First-principles data

At the DFT-PBE level, rhombohedral Ba2BiTaO6 (+1.6% (10-10) biaxial strain) (remark: doubtful: the cells may differ in a second way, such as a distortion that only some of them made, so their differences needn't come from the stated change) shows a strain energy of 2.412 meV per atom and an avg. in-plane stress (+ = tension) of 2.197 GPa.

According to PET-OMat-S (machine-learned potential), MgCo3Ni3Sn6 [Cmm2] ((001) in-plane biaxial strain of +1.6%, no out-of-plane cell relaxation) has a strain energy of 6.286 meV per atom and an avg. in-plane stress (+ = tension) of 3.655 GPa.

At the MACE-MPA-0 (machine-learned potential) level, CuAu-ordered In0.5Ga0.5Sb (+3.6% [100]/[001] shear strain) shows a strain energy of 3.881 meV per atom and a tangential stress of 1.047 GPa.

At the MACE-MPA-0 (machine-learned potential) level, CoCu [P-6m2] (+0.75% (10-10) biaxial strain) shows a strain energy of 0.911 meV per atom and an avg. in-plane stress (+ = tension) of 1.678 GPa.

At the MACE-MPA-0 (machine-learned potential) level, rock-salt hafnium nitride [Fm-3m] (+1.5% (001) biaxial strain) shows a strain energy of 8.515 meV per atom and an avg. in-plane stress (+ = tension) of 7.531 GPa.

At the GFN1-xTB (tight binding) level, w-indium nitride (+0.75% axial strain in the [1-100] direction) shows a strain energy of 0.256 meV per atom and a stress along the uniaxial loading direction (positive for tension) of 0.625 GPa.

At the CHGNet 0.3.0 (machine-learned potential) level, CdMnTe2 [Cmmm] (+2% (100) biaxial strain) shows a strain energy of 4.002 meV per atom and an avg. in-plane stress (+ = tension) of 1.151 GPa.

At the GFN1-xTB (tight binding) level, ordered Sn0.375Si0.125Ge0.5 [Amm2] (+0.8% axial strain in the [001] direction) shows a strain energy of 0.233 meV per atom and a stress along the uniaxial loading direction (positive for tension) of 0.333 GPa.

According to DFT-PBE, Ba2ZrPbO6 [P4/mmm] (+3% (001) biaxial strain) (remark: doubtful) has a strain energy of 21.28 meV per atom.

According to PET-OMAD-S+D3(BJ) (machine-learned potential), Cu2WS4 (copper tungsten sulfide) [P-42m] ((001) in-plane biaxial strain of +3%, no out-of-plane cell relaxation) has a strain energy of 14.98 meV per atom and an avg. in-plane stress (+ = tension) of 3.833 GPa.

At the MACE-MPA-0 (machine-learned potential) level, ordered Si0.25Ge0.75O2 [Immm] (-3% (001) biaxial strain) shows a strain energy of 36.89 meV per atom and an avg. in-plane stress (+ = tension) of -22.66 GPa.

According to GFN1-xTB (tight binding), 4H-silicon carbide (+1.6% axial strain in the [1-100] direction) has a strain energy of 3.128 meV per atom and a stress along the uniaxial loading direction (positive for tension) of 5.543 GPa.

At the DFT-PBE level, AgAl3 [P4/mmm] ((001) in-plane biaxial strain of -3%, no out-of-plane cell relaxation) shows a strain energy of 21.97 meV per atom and an avg. in-plane stress (+ = tension) of -7.574 GPa.

According to CHGNet 0.3.0+D3(BJ) (machine-learned potential), TiSn2S2Se4 [P3m1] (+2% axial strain in the [11-20] direction) has a strain energy of 1.074 meV per atom and a stress along the uniaxial loading direction (positive for tension) of 0.743 GPa.

According to DFT-PBEsol, NbNO [I41md] (uniaxial ε_[110] = +2%, ε_⊥ = 0) has a strain energy of 5.016 meV per atom and a stress along the uniaxial loading direction (positive for tension) of 6.503 GPa.

At the MACE-MPA-0 (machine-learned potential) level, B2 cobalt aluminide (uniaxial ε_[111] = +2%, ε_⊥ = 0) shows a strain energy of 5.055 meV per atom and a stress along the uniaxial loading direction (positive for tension) of 6.750 GPa.